NaZr2BiTe2 [R-3m], at 3 GPa | DFT (PBEsol) | volume per atom: 25.8 Å^3/atom
Mg1 S1 Se1 Zn1 [R3m, no. 160], under an applied pressure of 1.5 GPa | DFT (PBEsol) | computed energy gap: 1.63 eV
Cs2PtCl2Br2 [Pmm2], -3% biaxial strain in the (001) plane | HISS | computed energy gap: 4.08 eV
Ba-Pt compound Ba2Pt3 [P-3m1, no. 164] | HSE06 hybrid DFT | elastic constant C33: 28.17 GPa | elastic constant C44: 1.93 GPa | max. Γ phonon freq. (computed cell): 161.3 cm^-1 | νH: 0.294
La-Ru-Ni compound LaRuNi [Imma, no. 74] | HSE06 hybrid DFT | density of states within about 0.2 eV of the Fermi energy: 0.522 states/eV per atom
Cd3 S1 Te4 Zn2 [Cm, no. 8] | PET-MAD-S 1.6 (machine-learned potential) | enthalpy of formation: -0.63 eV atom⁻¹
Bi2 O1 S2 [P4/nmm, no. 129], +1% biaxial strain parallel to (001) | PET-MAD-S 1.6+D3(BJ) (machine-learned potential) (remark: without LO-TO splitting) | top zone-centre optical mode: 469 cm^-1
Cl5 Cs2 O1 W1 [I4mm, no. 107] | r2SCAN meta-GGA (remark: without LO-TO splitting) | top zone-centre optical mode: 971 cm^-1
high-temperature hexagonal barium monoaluminate, shear strain of +3.6% between the [1-100] and [0001] directions | r2SCAN meta-GGA | strain energy: 1.795 meV per atom | shear stress: 1.117 GPa
As2 Ga5 P2 Sb1 [R3m, no. 160], under an applied pressure of 6 GPa | GAM (remark: without LO-TO splitting) | top zone-centre optical mode: 385 cm^-1
Pb2AlNbO6 (lead aluminum niobium oxide) [I4/m, no. 87] | SevenNet-l3i5 (machine-learned potential) | Voigt–Reuss–Hill shear modulus: 78.25 GPa | Young's modulus (Voigt–Reuss–Hill average): 203.4 GPa | νH: 0.299 | polycrystalline longitudinal elastic wave velocity vl: 5.718 km/s | transverse sound velocity vt of the polycrystalline aggregate: 3.059 km/s | θD from elastic constants: 438.1 K
ordered MoGe0.5Si1.5 [Amm2, no. 38] | r2SCAN meta-GGA | enthalpy of formation: -0.36 eV atom⁻¹
Ge1 N8 Y6 Zn1 [P-42m, no. 111] | r2SCAN meta-GGA | volume per atom: 16.5 Å^3/atom
Nb-W-Au compound NbWAu2 [Pmmm, no. 47], in the unit cell of NbWIr2 | OFR2 | density of states within about 0.2 eV of the Fermi energy: 0.918 states/eV per atom | average Fermi velocity: 3.819 10⁵ m/s
La6MoO12 (lanthanum molybdenum oxide) [R-3, no. 148], under an applied pressure of 6 GPa | DFT (PBEsol) | lowest Γ-point phonon frequency excluding acoustic modes (imaginary reported as negative): 88.84 cm^-1 | ε∞ (isotropic average): 5.135 | n∞ (orientational average): 2.266 | signed birefringence (nε − nω): -0.081
Ag-In compound Ag5In [C2/m, no. 12] | r2SCAN meta-GGA (remark: without LO-TO splitting) | top zone-centre optical mode: 159 cm^-1